transition-state theory on optB88-vdW//r²SCAN+rVV10 gives the reaction O-H* + Ru(EtCp)2 → O-Ru(EtCp)* + EtCpH (Ru(EtCp)2 = bis(ethylcyclopentadienyl)ruthenium) at a full inhibitor layer of bis(dimethylamino)dimethylsilane (bound by SiMe2(NMe2)2 + H* → SiC4H12N* + C2H7N; 2.1 per nm²) on amorphous SiO2 with 4.1×10¹⁴ OH/cm² (1.45 nm² cell, gas at 10 Pa) (remark: not checked against measurements; one patch of a glass that a learned potential made; the slab has a lower form; with estimated vibrations) a log₁₀ of the net reaction rate per surface site (s⁻¹) at 150 °C, side reactions ignored of -27.2, a log₁₀ of the net reaction rate per surface site (s⁻¹) at 250 °C, side reactions ignored of -22.6 and a log₁₀ of the net reaction rate per surface site (s⁻¹) at 350 °C, side reactions ignored of -19.5. HISS predicts that interstitial molecular O2 in amorphous In-Ga-Zn-O with In:Ga:Zn of 1:2:1 (at a site beside a void where it rests at charge 0 as a triplet O2 molecule, with O bonded to no metal, and O bonded to no metal) (remark: a learned potential made the glass; not checked against measurements, and a related check on crystals missed; one site in one model; includes a lasting rearrangement of the glass) has a (0/−2) charge transition level below the CBM of 1.27 eV and a (−1/−2) charge transition level below the CBM of 1.36 eV.